* Hf6Rh7Al16 in Fm-3m, neutral Al vacancy: DFT (r2SCAN) ΔM<sub>tot</sub> per vacancy 0.00 μB
* 1T-ZrSe<sub>2</sub> in P-3m1, neutral zirconium-site vacancy (V<sub>Zr</sub>): r²SCAN+rVV10 ΔM<sub>tot</sub> per vacancy 0.00 μB
* Y2PbO in P4/nmm, neutral Y vacancy: DFT (r2SCAN) ΔM<sub>tot</sub> per vacancy 0.00 μB
* CuCd<sub>2</sub>GaTe<sub>4</sub> in I-42m, neutral cadmium-site vacancy (V<sub>Cd</sub>): DFT (r2SCAN) ΔM<sub>tot</sub> per vacancy 0.00 μB
* BiGaSe<sub>3</sub> in Ama2, neutral selenium-site vacancy (V<sub>Se</sub>): r²SCAN+D4 ΔM<sub>tot</sub> per vacancy 0.00 μB
* Ca<sub>2</sub>InN in Cmcm, neutral indium-site vacancy (V<sub>In</sub>): DFT (r2SCAN) ΔM<sub>tot</sub> per vacancy 0.00 μB
* Rb<sub>2</sub>NpO<sub>4</sub> in I4/mmm, neutral oxygen-site vacancy (V<sub>O</sub>): r²SCAN+U ΔM<sub>tot</sub> per vacancy 0.00 μB
* pyrochlore Y2Ge2O7 in Fd-3m, neutral O vacancy: DFT (r2SCAN) ΔM<sub>tot</sub> per vacancy 0.00 μB
* Sc2In2N in R-3m, neutral N vacancy: DFT (r2SCAN) ΔM<sub>tot</sub> per vacancy 0.00 μB
* LaPd<sub>2</sub>Zn<sub>9</sub> in I4<sub>1</sub>/amd, neutral zinc-site vacancy (V<sub>Zn</sub>): DFT (r2SCAN) ΔM<sub>tot</sub> per vacancy 0.00 μB
* MgAgSb in I-4c2, neutral Mg vacancy: r²SCAN+rVV10 ΔM<sub>tot</sub> per vacancy 0.00 μB
* CdSiAsP in Cc, neutral cadmium-site vacancy (V<sub>Cd</sub>): r²SCAN+rVV10 (remark: unsure) ΔM<sub>tot</sub> per vacancy 0.00 μB
* LaCu<sub>4</sub>Al<sub>6</sub> in P-6m2, neutral copper-site vacancy (V<sub>Cu</sub>): DFT (r2SCAN) ΔM<sub>tot</sub> per vacancy 0.00 μB
* YSb3Te6 in P21/m, neutral Sb vacancy: DFT (r2SCAN) ΔM<sub>tot</sub> per vacancy 0.00 μB
* Ag<sub>2</sub>MgGeS<sub>4</sub> in Pc, neutral sulfur-site vacancy (V<sub>S</sub>): DFT (r2SCAN) ΔM<sub>tot</sub> per vacancy 0.00 μB
* spinel ZnFeCrO<sub>4</sub> in Imma, neutral oxygen-site vacancy (V<sub>O</sub>): r²SCAN+U ΔM<sub>tot</sub> per vacancy -2 μB
* PbGe3S4 in Pm, neutral S vacancy: DFT (r2SCAN) ΔM<sub>tot</sub> per vacancy 0.00 μB
* LaHf<sub>4</sub>N<sub>6</sub> in Cmcm, neutral nitrogen-site vacancy (V<sub>N</sub>): DFT (r2SCAN) ΔM<sub>tot</sub> per vacancy 0.00 μB
* K2NiF4-type Ba<sub>2</sub>ZrO<sub>4</sub>, neutral oxygen-site vacancy (V<sub>O</sub>): DFT (r2SCAN) ΔM<sub>tot</sub> per vacancy 0.00 μB
* Mg<sub>2</sub>CoV<sub>2</sub>O<sub>8</sub> in Cmce, neutral oxygen-site vacancy (v<sub>O</sub>): r²SCAN+U ΔM<sub>tot</sub> per vacancy 2 μB
* GaIrO<sub>4</sub> in I4<sub>1</sub>md, neutral oxygen-site vacancy (V<sub>O</sub>): DFT (r2SCAN) ΔM<sub>tot</sub> per vacancy 0.15 μB
* Y<sub>12</sub>Co<sub>5</sub>Ga in Immm, neutral yttrium-site vacancy (V<sub>Y</sub>): DFT (r2SCAN) ΔM<sub>tot</sub> per vacancy 0.51 μB
* BiMoO<sub>4</sub> in Cmcm, neutral bismuth-site vacancy (V<sub>Bi</sub>): DFT (r2SCAN) ΔM<sub>tot</sub> per vacancy 0.00 μB
* Na<sub>2</sub>Ba<sub>2</sub>FeTi<sub>3</sub>Si<sub>4</sub>O<sub>18</sub> in P1, neutral oxygen-site vacancy (V<sub>O</sub>): r²SCAN+U ΔM<sub>tot</sub> per vacancy -2 μB